Within a mean-field microkinetic model on r²SCAN+rVV10//rev-vdW-DF2 (worse than guessing on published processes), thermal ALD of Co on Co(0001) from Co(iPr-amd)2, then AlH3(N(CH3)3) (doses: 10 Pa for 2 s then 100 Pa for 10 s, with 5 s purges, iPr-amd: N,N'-diisopropylacetamidinate) (remark: this model missed its lab check; the precursor already loosens a ligand as it lands; the model has no sink for the precursor's carbon, so any that stays limits growth; the precursor may be bound too weakly, as this method favours another spin; saturation is unsure, as dense layers rebuild the surface; the cycles deposit an excess of the co-reactant's metal, with solid AlN favoured; the co-reactant alone keeps depositing its own metal) is found to have a net growth per cycle of cobalt at a deposition temperature of 200 °C of 0.00 atoms/nm² and a net growth per cycle of cobalt at a deposition temperature of 300 °C of 0.064 atoms/nm².